Task: estimate the DFT-HSE06 result for Ba3BiO6 in P21/c.
Answer: largest sphere-integrated O moment magnitude 0.26 μ_B

Q: What does DFT-r2SCAN give for SrRh6SiAs3 in P-6m2, #187?
A: The principal EFG component V_zz at the Sr site is -1.58 ×10²¹ V/m², the Sr quadrupolar asymmetry parameter η_Q is 0.00, the magnitude of C_Q(Sr) is 11.7 MHz, the highest ν_NQR(Sr) is 1.94 MHz, the principal EFG component V_zz at the Si site is -0.40 ×10²¹ V/m² and the Si quadrupolar asymmetry parameter η_Q is 0.00.

Task: estimate the r2SCAN+U result for Rb3WCl2F6 in P-3m1, #164.
Answer: calculated band gap 2.16 eV

Q: What does DFT-r2SCAN give for ThTi2O6 in C2/m, #12?
A: The single-crystal elastic constant C11 is 244 GPa, the single-crystal elastic constant C12 is 106 GPa, the single-crystal elastic constant C13 is 123 GPa, the single-crystal elastic constant C22 is 311 GPa, the single-crystal elastic constant C23 is 106 GPa and the single-crystal elastic constant C33 is 235 GPa.

Task: estimate the r2SCAN+rVV10 result for La4Bi2O in I4/mmm, #139.
Answer: L* (CIELAB colour) 66, CIELAB a* 1, color parameter b* 3 and chroma in the CIE L*a*b* colour space 3

Task: estimate the r2SCAN+U result for Ba3Fe2InO9 in P-3m1.
Answer: barium 5d density of states at the Fermi energy per eV per barium atom 0.005, iron 3d density of states at the Fermi energy per eV per iron atom 0.14, indium 5s density of states at the Fermi energy per eV per indium atom 0.011, indium 5p density of states at the Fermi energy per eV per indium atom 0.021 and oxygen 2p density of states at the Fermi energy per eV per oxygen atom 0.26

Q: What does DFT-r2SCAN give for Sr2Ag3Sn in Cm, #8?
A: The shortest Ag–Sn distance is 2.80 angstrom, the distance between nearest silver atoms is 2.83 angstrom and the shortest Sr–Ag distance is 3.29 angstrom.

Task: estimate the DFT-r2SCAN result for SrYPt2As2 in P63/mmc, #194.
Answer: average Bader volume per Sr atom 18.7 Å3, average Bader volume per Y atom 14.8 Å3, average Bader volume per Pt atom 26.3 Å3 and average Bader volume per As atom 22.9 Å3